KSb2 (space group C2/m) was studied in r2SCAN+rVV10, where its average Bader volume per K atom equals 23.4 Å^3 and its average Bader volume per Sb atom equals 40.9 Å^3.